DFT results

layered hexagonal (held flat) GaN with Zn on 12.5% of the cation sites and compensating vacancies on 4.17% of the N sites, stress-free, one quasi-random Ga42Zn6N46 cell by r2SCAN+rVV10 (remark: not checked against measurements) -> ΔE vs. wurtzite (B4) 411.9 meV per formula unit
Sc:GaN (layered hexagonal, held planar, 33.3 cat.% Sc, full dopant columns along [0001]), stress-free, Ga32Sc16N48 cell by HSE06 on r2SCAN+rVV10 geometries (remark: not checked against measurements) -> ΔE vs. wurtzite (B4) 220.5 meV per formula unit
AlN in the rock-salt (B1) structure with O replacing 12.5% of the anions and 4.17% of the cation sites left vacant for charge compensation, stress-free, Al46N42O6 cell by DFT-LDA (remark: the same calculation in r2SCAN+rVV10 missed its lab check) -> ΔE vs. wurtzite (B4) 158.3 meV per formula unit
GaN, layered hexagonal, buckling suppressed by constraint, cation-site dopants Mg (25%) and Ti (25%), stress-free, one quasi-random Ga24Mg12Ti12N48 cell by r2SCAN meta-GGA (remark: not checked against measurements) -> ΔE vs. wurtzite (B4) 156.6 meV per formula unit
layered hexagonal (held flat) AlN with Mg on 8.33% of the cation sites and Ta on 4.17% of the cation sites, stress-free, one quasi-random Al42Mg4Ta2N48 cell by HSE06 on r2SCAN+rVV10 geometries (remark: not checked against measurements) -> ΔE vs. wurtzite (B4) 163.1 meV per formula unit
AlN, layered hexagonal, buckling suppressed by constraint, cation-site dopants Zn (16.7%) and Ti (16.7%), stress-free, one quasi-random Al32Zn8Ti8N48 cell by HSE06 on r2SCAN+rVV10 geometries (remark: not checked against measurements) -> ΔE vs. wurtzite (B4) 153.7 meV per formula unit
layered hexagonal ZnO doped with 75 cat% Mg, held flat, stress-free, one quasi-random Mg36Zn12O48 cell by DFT-LDA (remark: not checked against measurements) -> ΔE vs. wurtzite (B4) -55.8 meV per formula unit
AlN, layered hexagonal, buckling suppressed by constraint, cation-site dopants Mg (12.5%) and Si (12.5%), stress-free, one quasi-random Al36Mg6Si6N48 cell by r2SCAN meta-GGA (remark: not checked against measurements) -> ΔE vs. wurtzite (B4) 231.3 meV per formula unit
rs-AlN with 33.3 cation% Sc, stress-free, one quasi-random Al32Sc16N48 cell by r2SCAN meta-GGA (remark: the same calculation in r2SCAN+rVV10 missed its lab check) -> ΔE vs. wurtzite (B4) 94.4 meV per formula unit
(Ca, Zr)-codoped AlN in the rocksalt structure (25% and 25% of cation sites, respectively), stress-free, one quasi-random Al24Ca12Zr12N48 cell by HSE06 on r2SCAN+rVV10 geometries (remark: the same calculation in r2SCAN+rVV10 missed its lab check) -> ΔE vs. wurtzite (B4) 107.7 meV per formula unit
zinc blende Ga0.75Sc0.25N with O on 12.5% of the anion sites and compensating vacancies on 4.17% of the cation sites, stress-free, one quasi-random Ga34Sc12N42O6 cell by DFT-LDA (remark: not checked against measurements) -> ΔE vs. wurtzite (B4) 48.4 meV per formula unit
ZB GaN containing 8.33% calcium and 8.33% silicon (cation basis), stress-free, one quasi-random Ga40Ca4Si4N48 cell by r2SCAN+rVV10 (remark: not checked against measurements) -> ΔE vs. wurtzite (B4) -4.2 meV per formula unit
Zn-doped zincblende AlN (18.8% cation substitution) with charge-compensating vacancies on 6.25% of the N sites, stress-free, one quasi-random Al39Zn9N45 cell by DFT (PBEsol) (remark: not checked against measurements) -> ΔE vs. wurtzite (B4) 73.7 meV per formula unit
layered hexagonal GaN doped with 8.33 cat% Er, held flat, stress-free, one quasi-random Ga44Er4N48 cell by r2SCAN+rVV10 (remark: not checked against measurements) -> ΔE vs. wurtzite (B4) 417.0 meV per formula unit
layered hexagonal (held flat) AlN with B on 8.33% of the cation sites, with the dopants filling adjacent basal planes in turn, stress-free, Al44B4N48 cell by r2SCAN+rVV10 (remark: not checked against measurements) -> ΔE vs. wurtzite (B4) 289.1 meV per formula unit
rocksalt GaN co-doped with 4.17% Zn on the cation sublattice and 4.17% O on the anion sublattice, stress-free, one quasi-random Ga46Zn2N46O2 cell by r2SCAN+rVV10 (remark: this method missed its lab check) -> ΔE vs. wurtzite (B4) 847.3 meV per formula unit
rs-Ga₀.₇₅Sc₀.₂₅N with 16.7 cation% Al, stress-free, one quasi-random Ga28Sc12Al8N48 cell by DFT (PBEsol) (remark: the same calculation in r2SCAN+rVV10 missed its lab check) -> ΔE vs. wurtzite (B4) 371.6 meV per formula unit
zinc blende GaN with Gd on 50% of the cation sites, stress-free, one quasi-random Ga24Gd24N48 cell by r2SCAN meta-GGA (remark: not checked against measurements) -> ΔE vs. wurtzite (B4) 124.0 meV per formula unit
rock salt ZnO with In on 4.17% of the cation sites and compensating vacancies on 2.08% of the cation sites, stress-free, one quasi-random Zn45In2O48 cell by r2SCAN+rVV10 (remark: this method missed its lab check) -> ΔE vs. wurtzite (B4) 109.1 meV per formula unit
rs-AlN with 25 cation% Sc, stress-free, one quasi-random Al36Sc12N48 cell by r2SCAN+rVV10 (remark: this method missed its lab check) -> ΔE vs. wurtzite (B4) 122.8 meV per formula unit
rs-Ga₀.₇₅Sc₀.₂₅N with 8.33 cation% B, stress-free, one quasi-random Ga32Sc12B4N48 cell by DFT (PBEsol) (remark: the same calculation in r2SCAN+rVV10 missed its lab check) -> ΔE vs. wurtzite (B4) 404.7 meV per formula unit
rs-Al₀.₈₃Sc₀.₁₇N with 16.7 cation% Y, stress-free, one quasi-random Al32Sc8Y8N48 cell by HSE06 on r2SCAN+rVV10 geometries (remark: the same calculation in r2SCAN+rVV10 missed its lab check) -> ΔE vs. wurtzite (B4) 214.3 meV per formula unit
layered hexagonal (held flat) AlN with Mg on 12.5% of the cation sites and Hf on 12.5% of the cation sites, stress-free, one quasi-random Al36Mg6Hf6N48 cell by DFT-LDA (remark: not checked against measurements) -> ΔE vs. wurtzite (B4) 74.6 meV per formula unit
sphalerite-type GaN in which compensating vacancies account for 4.17% of the cation positions and 4.17% of the N positions, stress-free, Ga46N46 cell by r2SCAN+rVV10 (remark: not checked against measurements) -> ΔE vs. wurtzite (B4) 27.2 meV per formula unit
zinc-blende-type Al₀.₆₇Sc₀.₃₃N alloyed with Y at a cation fraction of 2.08%, stress-free, one quasi-random Al31Sc16YN48 cell by r2SCAN+rVV10 (remark: not checked against measurements) -> ΔE vs. wurtzite (B4) 111.8 meV per formula unit
layered hexagonal (held flat) AlN with Cr on 4.17% of the cation sites, stress-free, one quasi-random Al46Cr2N48 cell by r2SCAN meta-GGA (remark: not checked against measurements) -> ΔE vs. wurtzite (B4) 190.3 meV per formula unit
AlN in the NaCl (B1) structure with 6.25% hafnium on the metal sites and compensating metal vacancies on 2.08% of them, stress-free, one quasi-random Al44Hf3N48 cell by r2SCAN meta-GGA (remark: the same calculation in r2SCAN+rVV10 missed its lab check) -> ΔE vs. wurtzite (B4) 282.4 meV per formula unit
layered-hexagonal AlN with zero layer buckling imposed, stress-free by DFT-LDA (remark: not checked against measurements) -> ΔE vs. wurtzite (B4) 181.2 meV per formula unit
(Zn, Si)-codoped AlN in the rocksalt structure (12.5% and 12.5% of cation sites, respectively), stress-free, one quasi-random Al36Zn6Si6N48 cell by r2SCAN+rVV10 (remark: this method missed its lab check) -> ΔE vs. wurtzite (B4) 428.9 meV per formula unit
ZB AlN containing 12.5% zinc and 4.17% molybdenum (cation basis), stress-free, one quasi-random Al40Zn6Mo2N48 cell by DFT (PBEsol) (remark: not checked against measurements) -> ΔE vs. wurtzite (B4) 23.5 meV per formula unit
(Ca, Zr)-codoped GaN in the rocksalt structure (25% and 25% of cation sites, respectively), stress-free, one quasi-random Ga24Ca12Zr12N48 cell by DFT-LDA (remark: the same calculation in r2SCAN+rVV10 missed its lab check) -> ΔE vs. wurtzite (B4) 103.6 meV per formula unit
zinc blende AlN with Lu on 8.33% of the cation sites, stress-free, one quasi-random Al44Lu4N48 cell by r2SCAN meta-GGA (remark: not checked against measurements) -> ΔE vs. wurtzite (B4) 59.5 meV per formula unit